Simulation summary

compound  space group  case  functional  result
BaIr2  Fd-3m  -  r²SCAN  formation enthalpy -0.12 eV per atom
monoclinic lithium sulphate  -  -  r²SCAN  STH binding energy 1.14 eV; STH level depth 2.71 eV
AlB2-type zirconium diboride(20-21) slab  P6/mmm, No. 191  -  GGA-PBE  surface energy σ 3.41 J/m^2
CuInSe2 grown at 680 °C (anion share 1, Cu share 0.8) with Li at a doping level of 10^15.7 cm⁻³  -  -  VASP (PBEsol with hybrid band edges)  common logarithm of the number of holes per cubic centimeter 17.28; acceptor energy level 0.0386 eV; log₁₀(compensating charge density/cm⁻³) 20.57; dopant supersaturation -1.16 eV
half-Heusler MgPdSb  F-43m  -  r2SCAN+rVV10  net spin moment 0.00 Bohr magnetons per atom
AlWN3  Cc  O on N's site  the study of a defect in HSE06 (on r2SCAN's structures)  donor level below the CBM (HSE06) 0.85 eV; EA − E_VBM of the defect (HSE06) 2.40 eV; deepest defect transition level measured from the nearer of the VBM and CBM (HSE06) 0.85 eV
Al2O3: α-Al2O3 with 1 N added and 3 O removed, in charge state +1, structure 20fed7  -  -  r²SCAN  energy change from the start -0.31 eV
Ca1 Mg1 Na2(110) slab  P4mm, No. 99  -  PET-MAD (on structures that it relaxed, not DFT)  dissociative adsorption barrier of gas-phase NH3 (MLIP, on MLIP-relaxed structures) 0.20 eV; dissociation barrier of adsorbed NH3 (MLIP, on MLIP-relaxed structures) 1.02 eV